Simulation summary

| compound | space group | theory | result |
|---|---|---|---|
| Mg₂Au₄ZnSn | R3̄m | r²SCAN | DOS at the Fermi level 0.25 per eV per atom |
| Sr(SeH)I | P6₃mc | HSE06 | computed bandgap energy 4.37 eV |
| LaMgRhGe2 | I-4m2 | r²SCAN | L* 75; CIELAB red-green coordinate a* -2; CIELAB yellow-blue coordinate b* 3; chroma C* 3 |
| Zr₂AlC | R3̄m | r²SCAN | V/N 17.3 Å³/atom |
| Rb₄U₃Se₁₀ | I4/mmm | r2SCAN+rVV10 | DOS at the Fermi level 0.36 per eV per atom |
| Cs₄SrNp₃O₁₂ | Im3̄m | r²SCAN | minimum Np–O interatomic distance 1.91 Å; minimum Sr–O interatomic distance 2.52 Å; minimum Cs–O interatomic distance 3.13 Å |
| Dy₂Fe₂Si₂C | C2/m | r²SCAN | centre of gravity of the occupied C 2p states with respect to the Fermi energy -3.76 eV |
| cubic Laves phase HfCo₂ | - | r²SCAN | Drude plasma energy ħΩ_p 3.25 eV; rms band velocity at the Fermi level 3.61 ×10⁵ m/s; ρλ 18.1 ×10⁻¹⁶ Ω m²; transport spin polarisation 54 % |
| Na₃Pm₂YSe₆ | C2/m | r2SCAN+rVV10 | V/N 26.0 Å³/atom |
| LiTi(CO₃)(PO₄) | P2₁ | r²SCAN | formation energy -2.39 eV/atom |
| C₁₆H₂₀Cl₂FeMnN₆O₂ | P1̄ | r2SCAN+rVV10 shifted to the HSE06 gap | long-wavelength index of refraction 1.71; ε_inf 2.92; refractive index at a wavelength of 589 nm 1.73; optical anisotropy Δn in the long-wavelength limit 0.143; refractive-index anisotropy at 589 nm 0.156; Abbe no. 47 |
| PdCu₂Zn | P4/mmm | r²SCAN | Pd-site Vzz -4.25 ×10²¹ V/m²; Pd quadrupolar asymmetry parameter ηQ 0.00; magnitude of CQ(Pd) 67.8 MHz; maximum palladium nuclear quadrupole resonance (NQR) frequency 20.3 MHz; Cu-site Vzz 3.55 ×10²¹ V/m²; Cu quadrupolar asymmetry parameter ηQ 0.64 |